Simulation summary

lone Pb atom on a substrate-free pristine GaS single layer by HSE06+rVV10 on r²SCAN+rVV10 geometries (remark: the same calculation in r2SCAN+rVV10 missed its lab check) => E_sheet + E_free atom − E_sheet+atom at the most stable site 0.75 eV, transition-state energy for penetration relative to the free atom 1.95 eV
the gas-phase dissociative electron attachment e⁻ + PHF2 → PHF⁻ + F by CCSD(T)//ωB97X-D3(BJ) (remark: not checked against measurements) => thermochemical threshold Eth(0 K) 4.17 eV
RuH(PF3)3* fragmentation step giving RuH(PF3)2* + PF3* on an Ru(0001) slab by harmonic transition-state theory on optB88-vdW//rev-vdW-DF2 (remark: the same calculation in rev-vdW-DF2 missed its lab check on barriers; an earlier saddle may be higher) => log10 of the forward rate constant in s⁻¹ at 200 °C 8.0, log10 of the forward rate constant in s⁻¹ at 300 °C 8.8, log10 of the forward rate constant in s⁻¹ at 400 °C 9.3
the reaction SiI2(CH3)2* → SiI(CH3)2* + I* on Cu(111) by harmonic transition-state theory on RPBE//rev-vdW-DF2 (remark: the reactant is unbound in this method, so this means little) => log10 of the forward rate constant in s⁻¹ at 200 °C 5.9, log10 of the forward rate constant in s⁻¹ at 300 °C 7.1, log10 of the forward rate constant in s⁻¹ at 400 °C 8.0
amorphous indium-gallium oxide (1:1 In:Ga), Ga atom (bonded to 4 O; 3.72 Å from the defect) at an O vacancy holding one H (charge +1; as H on metal; the missing O was bonded to 3 In and 1 Ga; nearest metals Ga at 1.8 Å, In at 2.3 Å, In at 2.4 Å, Ga at 3.2 Å and In at 3.3 Å) by r2SCAN meta-GGA (remark: such values missed their lab check; a learned potential made the glass) => quadrupole interaction constant C_Q of the ⁷¹Ga nucleus 9.5 MHz, electric-field-gradient (EFG) asymmetry η 0.63
hydrolysis of the Si–O bond in Si(OH)3-OGa(OH)2(H2O) (gallium silicate cluster model) by water in aqueous solution, pure water, 3 explicit water molecules added, via the associative pathway by ωB97M-V/C-PCM//B3LYP-D4 (remark: this method missed its lab check; the change with temperature is unreliable; the metal has fewer neighbors than in many solids, so may react far more easily than its film; the metal may hold too few waters; forms with a further bridge, which can be much lower, were left out) => log10 of the pseudo-first-order Eyring rate constant per bond in s⁻¹ at 80 °C in pure water 1.2, log10 of the pseudo-first-order Eyring rate constant per bond in s⁻¹ at 160 °C in pure water 2.2
polar Pca2₁ phase of Hf0.5Zr0.5O2 with 6.25 cat.% Gd and compensating vacancies on 1.56% of O sites, (001)-oriented film, ε = -1% (biaxial), one Hf15Zr15Gd2O63 special quasirandom structure, monodomain, x1 along the long cell axis, x3 along P referenced to fluorite by DFT (PBEsol) (remark: not checked against measurements) => e33 -1.15 C/m², e31 -0.89 C/m², e32 -1.54 C/m², e15 -0.08 C/m², e24 0.77 C/m²
formation of [Ru(C2H4NO2)(H2O)4]⁺ from [Ru(H2O)6]²⁺ and C2H4NO2⁻ with release of 2 H2O in aqueous solution, ligand, in any protonation state: glycinate by PBE0-D3(BJ)/SMD//B3LYP-D4 with 12 explicit outer waters (remark: the same calculation in ωB97M-V/SMD missed its lab check; the method's mean absolute error on like measurements is 2.2 log units; a structure keeps a stray imaginary mode) => log₁₀ K_bind (25 °C) 12.3
wurtzite ZnO, Ge incorporated on the Zn sublattice, defects of charge +2, no scattering by free electrons or holes, mean over crystal directions by PBEsol (partly with r²SCAN force constants) + T-matrix and Boltzmann transport (remark: the same calculation in r2SCAN missed its lab check on dopants that give free carriers; the defect's scattering is probably a little low) => defect concentration for a 10% reduction in lattice thermal conductivity at 300 K 3.7e+19 cm⁻³, defect concentration for a 50% reduction in lattice thermal conductivity at 300 K 5.3e+20 cm⁻³
(2×1)-reconstructed Si(100) surface with one Si–OH and one Si–H per dimer, all Si–OH on the same side of the row, C atom (in C3H6O2; bonded to 3 H and C) of reacted EtCOOH (inserted into a surface Si-Si bond), surface concentration Γ = 0.85 nm⁻² by r²SCAN+rVV10 (remark: other products may be lower) => C–H bond length 1.09 Å, internuclear distance of the carbon-carbon bond 1.52 Å, perpendicular height above the outermost heavy atom of the adsorbate-free substrate 1.5 Å
hydroxylated anatase TiO2(001) at a terminal OH coverage of 4.7 nm⁻², O atom (in C6H15O3Ti; bonded to C and Ti) of the adsorbed product of the step O-Ti(OiPr)3* + H2O → O-Ti(OH)(OiPr)2* + iPrOH (earlier: Ti(OiPr)4 binds at O-H and loses OiPr as iPrOH), surface concentration Γ = 0.78 nm⁻² by HSE06 ΔSCF on r²SCAN+rVV10 geometries (remark: its lab check passed, but had no case like this; the real surface's full reconstruction is left out; the product may have lower forms) => EB(O 1s) (adsorbate-free surface E_vac = 0, calibrated to one experimental line) 536.62 eV, O 1s binding energy shift relative to the substrate peak 0.87 eV
cyclo[CH2CH2CH2CH2CH2] adsorbed on Al/Co-terminated CoAl(110) by detailed balance with unit sticking on rev-vdW-DF2 (remark: this method missed its lab check on binding energies) => log10 of the desorption rate constant in s⁻¹ at 200 °C 10.8, log10 of the desorption rate constant in s⁻¹ at 300 °C 11.8, log10 of the desorption rate constant in s⁻¹ at 400 °C 12.4
MeOH adsorbed on amorphous Al2O3 with 7.2 OH per nm², coverage 0.90 per nm², intact by r²SCAN+rVV10 (remark: not checked against measurements; one small patch, and a learned potential made the glass; the surface is metastable, as it has a lower form) => adsorption energy, defined as E(adsorbate/surface) − E(surface) − E(free adsorbate) -1.10 eV
aqueous conversion of [Mg(NH2OH)(H2O)5]²⁺ (octahedral, singlet, ligand bound by 1 O on N, protonated at amine N) to [Mg(NH2OH)(H2O)4]²⁺ (trigonal bipyramidal, singlet, ligand bound by 1 O on N, protonated at amine N), balanced by liquid water; ligand, in any protonation state: hydroxylamine by PBE0-D3(BJ)/SMD//B3LYP-D4 with no outer waters (remark: not checked against measurements) => standard free energy change ΔG° at 25 °C 12.6 kJ/mol
SiCl(CH3)2 on W(110) by rev-vdW-DF2 (remark: some starts fell apart, so it may be short-lived) => total net Bader charge summed over the adsorbate atoms -0.38 e, ΔΦ_ads at an area of 1.14 nm² per adsorbate -0.59 eV, harmonic ν_max of the adsorbate 3036 cm^-1
amorphous In-Ga-Zn oxide (In:Ga:Zn = 2:1:1), O atom (bonded to 2 In, 1 Ga and 1 Zn at 1.88 to 2.40 Å), defect-free, quenched sample 1 by r²SCAN with semicore states (remark: such values missed their lab check; a learned potential made the glass) => ¹⁷O quadrupole coupling constant (C_Q) 3.47 MHz